Computed values

Q: What does r²SCAN ΔSCF give for a metal with a share of the trapped electrons at interstitial H (charge -1; with two electrons trapped on metals) in low-density amorphous structure of InGaZnO4 at 4.75 grams per cubic centimetre (remark: not checked against measurements; a learned potential made the glass; some sites may ionize in a larger cell; some sites include a lasting rearrangement of the glass; most sites are probably less stable than at charge +1)?
A: The site-to-site variation (1σ) in the In 3d core-level shift across the 32 sites where the atom in question is In is 0.34 eV.